Relaxed structures from a DFT study of CH3CH(CH3)NH2 adsorbed on Al/Cu-terminated η2-CuAl(001) (axes b < c < a)

They can include metastable forms and reference structures, such as a clean host or a free molecule. Learned potentials proposed many of the starting structures, and made any amorphous part.

A slab (Al60C3Cu55H9N), relaxed in rev-vdW-DF2 with the first 80 atoms held:
128
Lattice="11.861 0 0 -5.7262 10.3872 0 0 0 30" pbc="T T F"
Al 3.222 1.439 6
Cu 5.719 1.651 6.026
Al -0.295 3.516 6
Cu 2.202 3.728 6.026
Al 8.048 5.594 6
Cu -1.315 5.806 6.026
Al 4.531 7.671 6
Cu 7.028 7.883 6.026
Al 1.013 9.749 6
Cu 3.511 9.961 6.026
Al 8.217 1.863 6.053
Al 4.699 3.94 6.053
Al 1.182 6.018 6.053
Al -2.335 8.095 6.053
Al 6.008 10.173 6.053
Cu 1.074 1.818 7.314
Cu 9.417 3.895 7.314
Cu 5.9 5.973 7.314
Cu 2.382 8.05 7.314
Cu -1.135 10.128 7.314
Cu 10.333 1.429 7.399
Cu 6.815 3.507 7.399
Cu 3.298 5.584 7.399
Cu -0.219 7.662 7.399
Cu -3.737 9.739 7.399
Al 5.745 1.694 8.638
Al 2.228 3.772 8.638
Al -1.29 5.849 8.638
Al 7.054 7.926 8.638
Al 3.536 10.004 8.638
Al 2.954 0.985 8.86
Al -0.563 3.063 8.86
Al 7.78 5.14 8.86
Al 4.263 7.217 8.86
Al 0.745 9.295 8.86
Al 0.163 0.276 9.083
Al 8.507 2.353 9.083
Al 4.989 4.431 9.083
Al 1.472 6.508 9.083
Al -2.046 8.586 9.083
Cu 7.436 0.541 10.321
Cu 3.919 2.618 10.321
Cu 0.401 4.696 10.321
Cu -3.116 6.773 10.321
Cu 5.227 8.851 10.321
Cu 4.834 0.152 10.406
Cu 1.317 2.229 10.406
Cu -2.201 4.307 10.406
Cu 6.143 6.384 10.406
Cu 2.625 8.462 10.406
Al 9.552 0.107 11.668
Cu 0.189 0.319 11.694
Al 2.686 0.531 11.72
Al 6.035 2.185 11.668
Cu 8.532 2.397 11.694
Al -0.832 2.608 11.72
Al 2.517 4.262 11.668
Cu 5.015 4.474 11.694
Al 7.512 4.686 11.72
Al -1 6.34 11.668
Cu 1.497 6.551 11.694
Al 3.995 6.763 11.72
Al -4.518 8.417 11.668
Cu -2.02 8.629 11.694
Al 0.477 8.841 11.72
Cu 7.404 0.486 12.982
Cu 3.886 2.564 12.982
Cu 0.369 4.641 12.982
Cu -3.148 6.718 12.982
Cu 5.195 8.796 12.982
Cu 4.802 0.097 13.067
Cu 1.284 2.175 13.067
Cu -2.233 4.252 13.067
Cu 6.111 6.33 13.067
Cu 2.593 8.407 13.067
Al 0.214 0.362 14.305
Al 8.557 2.44 14.305
Al 5.04 4.517 14.305
Al 1.523 6.595 14.305
Al -1.995 8.672 14.305
Al 5.785 1.76 14.539
Al 2.264 3.84 14.54
Al -1.256 5.916 14.539
Al 3.581 10.068 14.535
Al 7.083 7.977 14.561
Al 7.828 5.172 14.745
Al 4.266 7.273 14.738
Al 2.991 1.049 14.772
Al -0.527 3.115 14.758
Al 0.777 9.351 14.757
Cu 10.252 1.301 16.068
Cu 6.732 3.377 16.074
Cu 3.225 5.448 16.075
Cu -0.292 7.528 16.064
Cu -3.813 9.612 16.056
Cu 7.705 0.989 16.183
Cu 4.184 3.069 16.198
Cu 0.661 5.147 16.188
Cu -2.871 7.232 16.19
Cu 5.508 9.289 16.19
Al 0.603 1.034 17.076
Al 8.936 3.091 17.114
Al 5.436 5.185 17.138
Al 1.906 7.238 17.115
Al -1.586 9.344 17.062
Cu 7.878 5.311 17.247
Cu 4.36 7.383 17.236
Cu 3.053 1.151 17.298
Al 5.535 1.329 17.328
Cu -0.471 3.24 17.269
Al 2.006 3.406 17.328
Al -1.525 5.491 17.325
Cu 0.858 9.464 17.265
Al 3.33 9.624 17.311
Al 6.84 7.584 17.463
H -3.753 9 19.045
N -4.473 8.303 19.302
H 5.76 9.581 19.544
H -3.979 7.552 19.805
H 5.005 7.279 20.06
C 6.384 8.953 20.207
H 1.564 0.217 20.741
C 5.508 7.879 20.834
C -4.78 9.837 21.233
H 6.108 7.205 21.468
H 4.735 8.342 21.462
H -4.133 9.239 21.895
H -5.523 10.351 21.859

A slab (Al60C3Cu55H9N), relaxed in rev-vdW-DF2 with the first 80 atoms held:
128
Lattice="11.861 0 0 -5.7262 10.3872 0 0 0 30" pbc="T T F"
Al 3.222 1.439 6
Cu 5.719 1.651 6.026
Al -0.295 3.516 6
Cu 2.202 3.728 6.026
Al 8.048 5.594 6
Cu -1.315 5.806 6.026
Al 4.531 7.671 6
Cu 7.028 7.883 6.026
Al 1.013 9.749 6
Cu 3.511 9.961 6.026
Al 8.217 1.863 6.053
Al 4.699 3.94 6.053
Al 1.182 6.018 6.053
Al -2.335 8.095 6.053
Al 6.008 10.173 6.053
Cu 1.074 1.818 7.314
Cu 9.417 3.895 7.314
Cu 5.9 5.973 7.314
Cu 2.382 8.05 7.314
Cu -1.135 10.128 7.314
Cu 10.333 1.429 7.399
Cu 6.815 3.507 7.399
Cu 3.298 5.584 7.399
Cu -0.219 7.662 7.399
Cu -3.737 9.739 7.399
Al 5.745 1.694 8.638
Al 2.228 3.772 8.638
Al -1.29 5.849 8.638
Al 7.054 7.926 8.638
Al 3.536 10.004 8.638
Al 2.954 0.985 8.86
Al -0.563 3.063 8.86
Al 7.78 5.14 8.86
Al 4.263 7.217 8.86
Al 0.745 9.295 8.86
Al 0.163 0.276 9.083
Al 8.507 2.353 9.083
Al 4.989 4.431 9.083
Al 1.472 6.508 9.083
Al -2.046 8.586 9.083
Cu 7.436 0.541 10.321
Cu 3.919 2.618 10.321
Cu 0.401 4.696 10.321
Cu -3.116 6.773 10.321
Cu 5.227 8.851 10.321
Cu 4.834 0.152 10.406
Cu 1.317 2.229 10.406
Cu -2.201 4.307 10.406
Cu 6.143 6.384 10.406
Cu 2.625 8.462 10.406
Al 9.552 0.107 11.668
Cu 0.189 0.319 11.694
Al 2.686 0.531 11.72
Al 6.035 2.185 11.668
Cu 8.532 2.397 11.694
Al -0.832 2.608 11.72
Al 2.517 4.262 11.668
Cu 5.015 4.474 11.694
Al 7.512 4.686 11.72
Al -1 6.34 11.668
Cu 1.497 6.551 11.694
Al 3.995 6.763 11.72
Al -4.518 8.417 11.668
Cu -2.02 8.629 11.694
Al 0.477 8.841 11.72
Cu 7.404 0.486 12.982
Cu 3.886 2.564 12.982
Cu 0.369 4.641 12.982
Cu -3.148 6.718 12.982
Cu 5.195 8.796 12.982
Cu 4.802 0.097 13.067
Cu 1.284 2.175 13.067
Cu -2.233 4.252 13.067
Cu 6.111 6.33 13.067
Cu 2.593 8.407 13.067
Al 0.214 0.362 14.305
Al 8.557 2.44 14.305
Al 5.04 4.517 14.305
Al 1.523 6.595 14.305
Al -1.995 8.672 14.305
Al 5.784 1.757 14.528
Al 2.276 3.844 14.525
Al -1.248 5.925 14.528
Al 7.088 7.992 14.53
Al 3.573 10.066 14.533
Al 4.292 7.259 14.743
Al 2.982 1.039 14.759
Al -0.53 3.119 14.773
Al 7.812 5.189 14.757
Al 0.769 9.342 14.752
Cu 10.25 1.29 16.079
Cu 6.73 3.366 16.067
Cu 0.653 5.121 16.145
Cu 3.186 5.465 16.093
Cu -0.265 7.505 16.096
Cu -3.816 9.597 16.07
Cu 7.696 0.974 16.171
Cu 4.179 3.053 16.173
Cu -2.862 7.21 16.167
Cu 5.482 9.293 16.174
Al 0.586 0.989 17.124
Al 8.924 3.068 17.122
Al 5.401 5.152 17.104
Al -1.614 9.287 17.117
Cu 4.354 7.372 17.235
Cu 3.052 1.13 17.265
Al 5.52 1.299 17.304
Cu -0.472 3.221 17.296
Al 1.996 3.365 17.275
Cu 7.857 5.295 17.262
Al -1.541 5.45 17.279
Al 6.821 7.543 17.304
Cu 0.835 9.443 17.251
Al 3.273 9.564 17.276
Al 1.859 7.14 17.41
H 0.613 5.859 19.133
N 1.379 6.532 19.314
H 2.976 5.213 19.547
H 0.946 7.33 19.801
H 3.816 7.512 19.981
C 2.393 5.881 20.208
H 1.047 4.287 20.831
C 3.318 6.942 20.782
C 1.702 5.049 21.281
H 4.096 6.471 21.399
H 2.758 7.648 21.418
H 2.448 4.53 21.9
H 1.094 5.686 21.943

A slab (Al60C3Cu55H9N), relaxed in rev-vdW-DF2 with the first 80 atoms held:
128
Lattice="11.861 0 0 -5.7262 10.3872 0 0 0 30" pbc="T T F"
Al 3.222 1.439 6
Cu 5.719 1.651 6.026
Al -0.295 3.516 6
Cu 2.202 3.728 6.026
Al 8.048 5.594 6
Cu -1.315 5.806 6.026
Al 4.531 7.671 6
Cu 7.028 7.883 6.026
Al 1.013 9.749 6
Cu 3.511 9.961 6.026
Al 8.217 1.863 6.053
Al 4.699 3.94 6.053
Al 1.182 6.018 6.053
Al -2.335 8.095 6.053
Al 6.008 10.173 6.053
Cu 1.074 1.818 7.314
Cu 9.417 3.895 7.314
Cu 5.9 5.973 7.314
Cu 2.382 8.05 7.314
Cu -1.135 10.128 7.314
Cu 10.333 1.429 7.399
Cu 6.815 3.507 7.399
Cu 3.298 5.584 7.399
Cu -0.219 7.662 7.399
Cu -3.737 9.739 7.399
Al 5.745 1.694 8.638
Al 2.228 3.772 8.638
Al -1.29 5.849 8.638
Al 7.054 7.926 8.638
Al 3.536 10.004 8.638
Al 2.954 0.985 8.86
Al -0.563 3.063 8.86
Al 7.78 5.14 8.86
Al 4.263 7.217 8.86
Al 0.745 9.295 8.86
Al 0.163 0.276 9.083
Al 8.507 2.353 9.083
Al 4.989 4.431 9.083
Al 1.472 6.508 9.083
Al -2.046 8.586 9.083
Cu 7.436 0.541 10.321
Cu 3.919 2.618 10.321
Cu 0.401 4.696 10.321
Cu -3.116 6.773 10.321
Cu 5.227 8.851 10.321
Cu 4.834 0.152 10.406
Cu 1.317 2.229 10.406
Cu -2.201 4.307 10.406
Cu 6.143 6.384 10.406
Cu 2.625 8.462 10.406
Al 9.552 0.107 11.668
Cu 0.189 0.319 11.694
Al 2.686 0.531 11.72
Al 6.035 2.185 11.668
Cu 8.532 2.397 11.694
Al -0.832 2.608 11.72
Al 2.517 4.262 11.668
Cu 5.015 4.474 11.694
Al 7.512 4.686 11.72
Al -1 6.34 11.668
Cu 1.497 6.551 11.694
Al 3.995 6.763 11.72
Al -4.518 8.417 11.668
Cu -2.02 8.629 11.694
Al 0.477 8.841 11.72
Cu 7.404 0.486 12.982
Cu 3.886 2.564 12.982
Cu 0.369 4.641 12.982
Cu -3.148 6.718 12.982
Cu 5.195 8.796 12.982
Cu 4.802 0.097 13.067
Cu 1.284 2.175 13.067
Cu -2.233 4.252 13.067
Cu 6.111 6.33 13.067
Cu 2.593 8.407 13.067
Al 0.214 0.362 14.305
Al 8.557 2.44 14.305
Al 5.04 4.517 14.305
Al 1.523 6.595 14.305
Al -1.995 8.672 14.305
Al 5.783 1.76 14.539
Al 2.264 3.839 14.542
Al -1.257 5.915 14.541
Al 3.584 10.072 14.528
Al 7.081 7.976 14.565
Al 7.828 5.171 14.741
Al 4.265 7.278 14.743
Al 2.989 1.046 14.772
Al -0.528 3.115 14.758
Al 0.779 9.35 14.757
Cu 10.251 1.3 16.071
Cu 6.731 3.378 16.073
Cu 3.225 5.452 16.076
Cu -0.294 7.529 16.065
Cu -3.816 9.609 16.066
Cu 7.701 0.991 16.179
Cu 4.184 3.073 16.198
Cu 0.66 5.149 16.189
Cu -2.875 7.234 16.189
Cu 5.509 9.292 16.194
Al 0.604 1.036 17.076
Al 8.935 3.092 17.112
Al 5.442 5.197 17.126
Al 1.904 7.237 17.119
Al -1.587 9.348 17.059
Cu 7.877 5.314 17.239
Cu 4.363 7.39 17.247
Cu 3.054 1.155 17.296
Al 5.534 1.331 17.329
Cu -0.472 3.241 17.267
Al 2.005 3.408 17.33
Al -1.526 5.492 17.327
Cu 0.854 9.464 17.265
Al 3.32 9.622 17.292
Al 6.839 7.606 17.491
H -3.747 9.012 19.14
N -4.291 8.157 19.348
H -3.591 7.415 19.499
H 5.251 9.596 19.686
H 5.133 7.049 20.094
H 0.505 0.138 20.317
C 5.984 9.66 20.504
C 6.779 8.367 20.612
H 6.487 6.224 20.91
C 5.899 7.154 20.879
H -4.348 8.467 21.432
H 5.439 9.844 21.441
H 5.389 7.27 21.846

A slab (Al60C3Cu55H9N), relaxed in rev-vdW-DF2 with the first 80 atoms held:
128
Lattice="11.861 0 0 -5.7262 10.3872 0 0 0 30" pbc="T T F"
Al 3.222 1.439 6
Cu 5.719 1.651 6.026
Al -0.295 3.516 6
Cu 2.202 3.728 6.026
Al 8.048 5.594 6
Cu -1.315 5.806 6.026
Al 4.531 7.671 6
Cu 7.028 7.883 6.026
Al 1.013 9.749 6
Cu 3.511 9.961 6.026
Al 8.217 1.863 6.053
Al 4.699 3.94 6.053
Al 1.182 6.018 6.053
Al -2.335 8.095 6.053
Al 6.008 10.173 6.053
Cu 1.074 1.818 7.314
Cu 9.417 3.895 7.314
Cu 5.9 5.973 7.314
Cu 2.382 8.05 7.314
Cu -1.135 10.128 7.314
Cu 10.333 1.429 7.399
Cu 6.815 3.507 7.399
Cu 3.298 5.584 7.399
Cu -0.219 7.662 7.399
Cu -3.737 9.739 7.399
Al 5.745 1.694 8.638
Al 2.228 3.772 8.638
Al -1.29 5.849 8.638
Al 7.054 7.926 8.638
Al 3.536 10.004 8.638
Al 2.954 0.985 8.86
Al -0.563 3.063 8.86
Al 7.78 5.14 8.86
Al 4.263 7.217 8.86
Al 0.745 9.295 8.86
Al 0.163 0.276 9.083
Al 8.507 2.353 9.083
Al 4.989 4.431 9.083
Al 1.472 6.508 9.083
Al -2.046 8.586 9.083
Cu 7.436 0.541 10.321
Cu 3.919 2.618 10.321
Cu 0.401 4.696 10.321
Cu -3.116 6.773 10.321
Cu 5.227 8.851 10.321
Cu 4.834 0.152 10.406
Cu 1.317 2.229 10.406
Cu -2.201 4.307 10.406
Cu 6.143 6.384 10.406
Cu 2.625 8.462 10.406
Al 9.552 0.107 11.668
Cu 0.189 0.319 11.694
Al 2.686 0.531 11.72
Al 6.035 2.185 11.668
Cu 8.532 2.397 11.694
Al -0.832 2.608 11.72
Al 2.517 4.262 11.668
Cu 5.015 4.474 11.694
Al 7.512 4.686 11.72
Al -1 6.34 11.668
Cu 1.497 6.551 11.694
Al 3.995 6.763 11.72
Al -4.518 8.417 11.668
Cu -2.02 8.629 11.694
Al 0.477 8.841 11.72
Cu 7.404 0.486 12.982
Cu 3.886 2.564 12.982
Cu 0.369 4.641 12.982
Cu -3.148 6.718 12.982
Cu 5.195 8.796 12.982
Cu 4.802 0.097 13.067
Cu 1.284 2.175 13.067
Cu -2.233 4.252 13.067
Cu 6.111 6.33 13.067
Cu 2.593 8.407 13.067
Al 0.214 0.362 14.305
Al 8.557 2.44 14.305
Al 5.04 4.517 14.305
Al 1.523 6.595 14.305
Al -1.995 8.672 14.305
Al 5.782 1.756 14.534
Al 2.268 3.833 14.53
Al -1.244 5.922 14.529
Al 7.094 8.004 14.524
Al 3.572 10.068 14.528
Al 2.977 1.031 14.743
Al -0.536 3.114 14.757
Al 7.813 5.196 14.774
Al 4.296 7.267 14.759
Al 0.775 9.338 14.753
Cu 10.251 1.287 16.067
Cu 6.733 3.367 16.079
Cu 3.211 5.447 16.07
Cu -2.866 7.2 16.145
Cu -0.335 7.546 16.097
Cu -3.788 9.584 16.093
Cu 7.689 0.978 16.171
Cu 4.182 3.055 16.174
Cu 0.66 5.13 16.167
Cu 5.482 9.289 16.173
Al 0.595 0.986 17.103
Al 8.93 3.064 17.122
Al 5.408 5.145 17.124
Al 1.877 7.225 17.117
Cu 3.044 1.14 17.235
Al 5.486 1.251 17.277
Cu -0.465 3.205 17.262
Al 2.004 3.383 17.304
Cu 7.874 5.297 17.296
Al -1.519 5.437 17.279
Cu 4.341 7.373 17.265
Al 6.808 7.527 17.272
Cu 0.83 9.445 17.252
Al 3.297 9.616 17.304
Al -1.681 9.23 17.412
H -2.196 7.519 19.136
N -1.989 8.518 19.316
H -3.924 9.265 19.523
H -1.088 8.536 19.814
H 3.393 0.733 19.984
C -3.066 9.082 20.196
C 3.125 0.02 20.78
H -3.807 7.127 20.803
C -3.47 8.07 21.261
H 2.322 0.468 21.382
H -1.724 10.263 21.432
H -2.627 7.849 21.936
H -4.297 8.466 21.867

A slab (Al60C3Cu55H9N), relaxed in rev-vdW-DF2 with the first 80 atoms held:
128
Lattice="11.861 0 0 -5.7262 10.3872 0 0 0 30" pbc="T T F"
Al 3.222 1.439 6
Cu 5.719 1.651 6.026
Al -0.295 3.516 6
Cu 2.202 3.728 6.026
Al 8.048 5.594 6
Cu -1.315 5.806 6.026
Al 4.531 7.671 6
Cu 7.028 7.883 6.026
Al 1.013 9.749 6
Cu 3.511 9.961 6.026
Al 8.217 1.863 6.053
Al 4.699 3.94 6.053
Al 1.182 6.018 6.053
Al -2.335 8.095 6.053
Al 6.008 10.173 6.053
Cu 1.074 1.818 7.314
Cu 9.417 3.895 7.314
Cu 5.9 5.973 7.314
Cu 2.382 8.05 7.314
Cu -1.135 10.128 7.314
Cu 10.333 1.429 7.399
Cu 6.815 3.507 7.399
Cu 3.298 5.584 7.399
Cu -0.219 7.662 7.399
Cu -3.737 9.739 7.399
Al 5.745 1.694 8.638
Al 2.228 3.772 8.638
Al -1.29 5.849 8.638
Al 7.054 7.926 8.638
Al 3.536 10.004 8.638
Al 2.954 0.985 8.86
Al -0.563 3.063 8.86
Al 7.78 5.14 8.86
Al 4.263 7.217 8.86
Al 0.745 9.295 8.86
Al 0.163 0.276 9.083
Al 8.507 2.353 9.083
Al 4.989 4.431 9.083
Al 1.472 6.508 9.083
Al -2.046 8.586 9.083
Cu 7.436 0.541 10.321
Cu 3.919 2.618 10.321
Cu 0.401 4.696 10.321
Cu -3.116 6.773 10.321
Cu 5.227 8.851 10.321
Cu 4.834 0.152 10.406
Cu 1.317 2.229 10.406
Cu -2.201 4.307 10.406
Cu 6.143 6.384 10.406
Cu 2.625 8.462 10.406
Al 9.552 0.107 11.668
Cu 0.189 0.319 11.694
Al 2.686 0.531 11.72
Al 6.035 2.185 11.668
Cu 8.532 2.397 11.694
Al -0.832 2.608 11.72
Al 2.517 4.262 11.668
Cu 5.015 4.474 11.694
Al 7.512 4.686 11.72
Al -1 6.34 11.668
Cu 1.497 6.551 11.694
Al 3.995 6.763 11.72
Al -4.518 8.417 11.668
Cu -2.02 8.629 11.694
Al 0.477 8.841 11.72
Cu 7.404 0.486 12.982
Cu 3.886 2.564 12.982
Cu 0.369 4.641 12.982
Cu -3.148 6.718 12.982
Cu 5.195 8.796 12.982
Cu 4.802 0.097 13.067
Cu 1.284 2.175 13.067
Cu -2.233 4.252 13.067
Cu 6.111 6.33 13.067
Cu 2.593 8.407 13.067
Al 0.214 0.362 14.305
Al 8.557 2.44 14.305
Al 5.04 4.517 14.305
Al 1.523 6.595 14.305
Al -1.995 8.672 14.305
Al 2.272 3.839 14.531
Al -1.25 5.915 14.538
Al 7.09 7.994 14.541
Al 3.57 10.069 14.54
Al 5.775 1.748 14.555
Al 2.959 1.044 14.745
Al 0.79 9.326 14.74
Al -0.532 3.118 14.757
Al 7.817 5.2 14.771
Al 4.297 7.269 14.758
Cu 10.258 1.297 16.065
Cu 6.736 3.376 16.065
Cu 3.216 5.454 16.07
Cu -0.305 7.532 16.073
Cu -3.809 9.605 16.075
Cu 7.682 0.997 16.183
Cu 4.194 3.059 16.187
Cu 0.666 5.143 16.182
Cu -2.85 7.226 16.199
Cu 5.485 9.303 16.189
Al 0.595 1.002 17.119
Al 8.954 3.101 17.081
Al 5.432 5.192 17.071
Al 1.9 7.244 17.114
Al -1.597 9.345 17.14
Cu 3.053 1.153 17.248
Cu 0.842 9.464 17.236
Cu -0.459 3.228 17.266
Al 2.011 3.386 17.3
Cu 7.879 5.307 17.294
Al -1.505 5.479 17.323
Cu 4.354 7.395 17.268
Al 6.832 7.563 17.329
Al 3.3 9.646 17.329
Al 5.537 1.373 17.449
H 6.649 2.732 19.31
N 6.088 1.867 19.358
H 4.193 3.781 19.544
H 6.75 1.112 19.588
H 4.193 1.353 20.084
C 5.036 1.981 20.427
C 4.57 3.426 20.516
H 5.394 4.087 20.835
H 3.754 3.518 21.246
H 5.886 0.4 21.66
C 5.561 1.448 21.753
H 6.414 2.048 22.11
H 4.773 1.488 22.518
